Q: What does RPBE//PBE0-D3(BJ) give for the gas-phase reaction WOBr2 → WBr2 + O (remark: not checked against measurements; a ground state's spin is unsure)?
A: The reaction enthalpy at 298 K is 746.6 kJ/mol.

Task: estimate the r²SCAN-D4//ωB97X-D3(BJ) result for the silyl-transfer reaction MoO$_2$F$_2$ + SiH$_4$ → MoO$_2$(SiH$_3$)F + HF in the gas phase (remark: not checked against measurements; a species has a lower, rearranged form).
Answer: reaction enthalpy at 298 K 126.7 kJ/mol

Q: What does ωB97M-V//PBE0-D3(BJ) in PySCF give for the gas-phase reaction MoO2F2 → MoOF2 + O (remark: not checked against measurements)?
A: The reaction enthalpy at 298 K is 596.6 kJ/mol.

Task: estimate the PBE0-D3(BJ) result for the gas-phase reaction Zn(C2H5)I → ZnHI + C2H4 (remark: not checked against measurements).
Answer: reaction enthalpy at 298 K 121.3 kJ/mol and reaction entropy at 298 K and 1 bar 134 J/(mol K)

Q: What does r²SCAN-D4//ωB97X-D3(BJ) give for the gas-phase reaction between OsO$_4$ and SiH$_4$ yielding the addition product OsO$_2$(SiH$_3$O)(OH) (remark: not checked against measurements)?
A: The reaction enthalpy at 298 K is -139.2 kJ/mol.

Q: What does CCSD(T)//PBE0-D3(BJ) give for the gas-phase reaction AlCl3 + H2O → AlCl2(OH) + HCl (remark: not checked against measurements)?
A: The reaction enthalpy at 298 K is 14.1 kJ/mol.

Task: estimate the rev-vdW-DF2//PBE0-D3(BJ) result for the gas-phase reaction ZrF3 → ZrF2 + F (remark: not checked against measurements; a ground state's spin is unsure).
Answer: reaction enthalpy at 298 K 698.6 kJ/mol

Task: estimate the r²SCAN-D4//PBE0-D3(BJ) result for the gas-phase reaction BH3 → BH2 + H (remark: not checked against measurements).
Answer: reaction enthalpy at 298 K 421.3 kJ/mol

Task: estimate the ωB97M-V//PBE0-D3(BJ) result for the gas-phase reaction Cr(acac)3 + HF → CrF(acac)2 + Hacac (acac: acetylacetonato) (remark: not checked against measurements).
Answer: reaction enthalpy at 298 K 82.6 kJ/mol, Gibbs energy of reaction at 298 K and 1 bar 61 kJ/mol, Gibbs energy of reaction at 500 K and 1 bar 46 kJ/mol and Gibbs energy of reaction at 700 K and 1 bar 31 kJ/mol

Task: estimate the CCSD(T)//PBE0-D3(BJ) result for the gas-phase reaction WOI3 → WI3 + O (remark: not checked against measurements).
Answer: reaction enthalpy at 298 K 685.4 kJ/mol

Task: estimate the PW6B95-D3(BJ)//ωB97X-D3(BJ) result for the gas-phase oxidative addition MoCp2 + CH3OH → MoH(CH3O)Cp2 (remark: the same calculation in ωB97M-V missed its lab check on transition metals' reaction enthalpies).
Answer: reaction enthalpy at 298 K -88.8 kJ/mol

Task: estimate the ωB97M-V//PBE0-D3(BJ) result for the gas-phase reaction TeH(tBu) → TeH2 + Me2C=CH2 (remark: not checked against measurements).
Answer: reaction enthalpy at 298 K 77.3 kJ/mol, Gibbs energy of reaction at 298 K and 1 bar 30 kJ/mol, Gibbs energy of reaction at 500 K and 1 bar -1 kJ/mol and Gibbs energy of reaction at 700 K and 1 bar -32 kJ/mol

Q: What does ωB97M-V//ωB97X-D3(BJ) give for the gas-phase reaction HfI4 + SiH(NH2)3 → HfHI3 + SiI(NH2)3 (second reactant: a molecular model of a hydride on nitride; surface modeled: silicon nitride) (remark: not checked against measurements)?
A: The reaction enthalpy at 298 K is 87.4 kJ/mol, the Gibbs energy of reaction at 100 °C and 1 bar is 78.1 kJ/mol, the Gibbs energy of reaction at 200 °C and 1 bar is 74.8 kJ/mol, the Gibbs energy of reaction at 300 °C and 1 bar is 71.2 kJ/mol and the Gibbs energy of reaction at 400 °C and 1 bar is 67.5 kJ/mol.

Task: estimate the PW6B95-D3(BJ)//ωB97X-D3(BJ) result for gas-phase abstraction from ZrF$_4$ by SiH$_3$ to form ZrF$_3$ and SiH$_3$F (remark: the same calculation in ωB97M-V missed its lab check on transition metals' reaction enthalpies).
Answer: reaction enthalpy at 298 K 22.3 kJ/mol

Q: What does PW6B95-D3(BJ)//ωB97X-D3(BJ) (ωB97X-V for some structures) give for the gas-phase oxidative addition MoCp(CO)(NO) + Si2H6 → Mo(SiH3)2Cp(CO)(NO) (remark: the same calculation in ωB97M-V missed its lab check on transition metals' reaction enthalpies)?
A: The reaction enthalpy at 298 K is -177.4 kJ/mol.

Task: estimate the PBE0-D3(BJ) result for the gas-phase reaction Ti(NMe2)4 + NH3 → Ti(NH2)(NMe2)3 + HNMe2 (remark: not checked against measurements).
Answer: reaction enthalpy at 298 K 13.7 kJ/mol and reaction entropy at 298 K and 1 bar 37 J/(mol K)

Q: What does ωB97M(2)//PBE0-D3(BJ) give for the gas-phase reaction AlH2(NCO) → AlH + HNCO (remark: not checked against measurements)?
A: The reaction enthalpy at 298 K is 257.8 kJ/mol.

Task: estimate the rev-vdW-DF2//PBE0-D3(BJ) result for the gas-phase reaction Rh(cod)Cp → Rh(cod) + Cp (cod: 1,5-cyclooctadiene) (remark: not checked against measurements).
Answer: reaction enthalpy at 298 K 384.4 kJ/mol

Q: What does CCSD(T)//PBE0-D3(BJ) give for the gas-phase reaction SbH2(iBu) → SbH3 + Me2C=CH2 (remark: not checked against measurements)?
A: The reaction enthalpy at 298 K is 82.5 kJ/mol.

Q: What does PW6B95-D3(BJ)//ωB97X-D3(BJ) give for the gas-phase metathesis [NiCl$_2$(tmeda)] + Si$_2$H$_6$ → [NiHCl(tmeda)] + SiH$_3$SiH$_2$Cl (tmeda: tetramethylethylenediamine) (remark: not checked against measurements; a ground state's spin is unsure)?
A: The reaction enthalpy at 298 K is 86.1 kJ/mol.

Q: What does r²SCAN-D4//PBE0-D3(BJ) give for the gas-phase reaction Ca(OEt)2 → Ca(OH)(OEt) + C2H4 (remark: not checked against measurements)?
A: The reaction enthalpy at 298 K is 63.8 kJ/mol.

Task: estimate the PBE0-D3(BJ)//ωB97X-D3(BJ) result for the gas-phase ligand exchange Al(CH3CH(CH3)O)(CH3)2 + AlH3 → AlH(CH3CH(CH3)O)(CH3) + AlH2(CH3) (remark: not checked against measurements).
Answer: reaction enthalpy at 298 K -0.2 kJ/mol

Q: What does ωB97M-V//ωB97X-D3(BJ) give for the gas-phase reaction HCl + cyclo[CH2SiH2CH2SiH2] → CH3SiH2CH2SiH2Cl (second reactant: a molecular model of a carbosilane ring of two Si; surface modeled: a low-k organosilicate) (remark: not checked against measurements)?
A: The reaction enthalpy at 298 K is -175.8 kJ/mol, the Gibbs energy of reaction at 100 °C and 1 bar is -132.4 kJ/mol, the Gibbs energy of reaction at 200 °C and 1 bar is -120.2 kJ/mol, the Gibbs energy of reaction at 300 °C and 1 bar is -107.9 kJ/mol and the Gibbs energy of reaction at 400 °C and 1 bar is -95.6 kJ/mol.

Q: What does ωB97M(2)//PBE0-D3(BJ) give for the gas-phase reaction Hf(CH3O)(MeCp)2(CH3) → Hf(CH3O)(MeCp)(CH3) + MeCp (remark: not checked against measurements)?
A: The reaction enthalpy at 298 K is 413.5 kJ/mol.

Q: What does r²SCAN-D4//ωB97X-D3(BJ) give for the gas-phase reaction Al(CH3)3 + cyclo[NHSiH2NHSiH2] → Al(NHSiH2NHSiH2CH3)(CH3)2 (second reactant: a molecular model of a silazane ring of two Si; surface modeled: silicon nitride) (remark: not checked against measurements; the new group bends back onto the metal, which a surface may not allow; a structure keeps a stray imaginary mode)?
A: The reaction enthalpy at 298 K is -169.4 kJ/mol.

Task: estimate the r²SCAN-D4//PBE0-D3(BJ) result for the gas-phase reaction ZnH(iBu) → ZnH2 + Me2C=CH2 (remark: not checked against measurements).
Answer: reaction enthalpy at 298 K 90.9 kJ/mol

Q: What does PBE0-D3(BJ)//ωB97X-D3(BJ) give for the gas-phase addition RuO4 + HI → RuO3(OH)I (remark: not checked against measurements; a species has a lower, rearranged form)?
A: The reaction enthalpy at 298 K is 55.7 kJ/mol.

Q: What does ωB97M(2)//PBE0-D3(BJ) give for the gas-phase reaction Rh(EtCp)(cod) → RhH(cod) + cyclo[C(CHCH3)CHCHCHCH] (cod: 1,5-cyclooctadiene) (remark: not checked against measurements)?
A: The reaction enthalpy at 298 K is 354.4 kJ/mol.

Task: estimate the PBE0-D3(BJ) result for the gas-phase reaction AlCl → Al + Cl (remark: not checked against measurements).
Answer: reaction enthalpy at 298 K 497.5 kJ/mol and reaction entropy at 298 K and 1 bar 102 J/(mol K)

Task: estimate the r²SCAN-D4//ωB97X-D3(BJ) result for the ligand redistribution TiI4(g) + AlH(CH3)2(g) → TiHI3(g) + Al(CH3)2I(g) (remark: not checked against measurements).
Answer: reaction enthalpy at 298 K 18.8 kJ/mol

Q: What does ωB97M-V//ωB97X-D3(BJ) give for the silyl-transfer reaction WCl$_5$ + SiH$_4$ → W(SiH$_3$)Cl$_4$ + HCl in the gas phase (remark: not checked against measurements; strong spin-orbit coupling is left out)?
A: The reaction enthalpy at 298 K is 65.8 kJ/mol, the Gibbs energy of reaction at 100 °C and 1 bar is 58.0 kJ/mol, the Gibbs energy of reaction at 200 °C and 1 bar is 55.9 kJ/mol, the Gibbs energy of reaction at 300 °C and 1 bar is 53.7 kJ/mol and the Gibbs energy of reaction at 400 °C and 1 bar is 51.4 kJ/mol.

Q: What does r²SCAN-D4//PBE0-D3(BJ) give for the gas-phase reaction Ru3(CO)12 → Ru3(CO)11 + CO (remark: the same calculation in ωB97M-V missed its lab check)?
A: The reaction enthalpy at 298 K is 160.7 kJ/mol.